First-principles data

| Compound | Symmetry | Method | Average QTAIM charge of Cs [e] | Average QTAIM charge of Tl [e] | Average QTAIM charge of Sb [e] | Average QTAIM charge of Br [e] |
|---|---|---|---|---|---|---|
| Cs2TlSbBr6 | P21/c | r2SCAN+rVV10 | 0.86 | 0.67 | 1.42 | -0.64 |